First-principles data

r2SCAN on HSE06 geometries run on monoclinic HfO2 (space group P21/c), La on Hf's site next to Ta on Hf's site, charge -1, spin 1/2, about C1 symmetry, nucleus: O with 1 Ta at 2.04 Å and 2 Hf at 2.08 to 2.13 Å, 2.04 Å from the atom with the most spin (remark: the sign means little, as η is near 1) finished: quadrupole coupling eQVzz/h of ¹⁷O = -1.61 MHz